DFT results

TaNbAs4 (P2/m, No. 10), superlattice with a 1 + 1 repeat | DFT-LDA (remark: doubtful: it includes the strain energy of another functional's geometry) | formation energy -0.55 eV per atom
L21 TaCo2Al | DFT-LDA (remark: doubtful) | formation energy -0.50 eV per atom
NbW2Al (P4/mmm, No. 123) | r²SCAN+SOC | formation energy 0.07 eV per atom
ScNbCN (P-3m1), 4 + 4 superlattice | optPBE-vdW (remark: doubtful: it includes the strain energy of another functional's geometry) | formation energy -1.21 eV per atom
Hf2Sc2IrNi2Zn (R-3m, No. 166), superlattice with a 2 + 2 repeat | GGA-PBEsol | formation energy -0.57 eV per atom
Ac2H2ClFI2 (R3m), 2 + 2 superlattice | rVV10 | formation energy -2.04 eV per atom
D019 trititanium aluminide | r²SCAN | formation energy -0.31 eV per atom [expt.: formation enthalpy -23.5 kcal/mol (298 K)]
BaLa2O2 (I4/mmm, No. 139) | SOGGA | formation energy -2.22 eV per atom
TaTiCo2Pt2Al2 (P2/m, No. 10), superlattice with a 2 + 2 repeat | GGA-PBEsol | formation energy -0.56 eV per atom
MgSnSbAs (Cc, No. 9) | r²SCAN | formation energy -0.31 eV per atom
Y3PSbAs (Pmmn), 2 + 2 superlattice | GGA-PBEsol | formation energy -1.46 eV per atom
AgGaSeS (P-4m2), 2 + 2 superlattice | r²SCAN | formation energy -0.56 eV per atom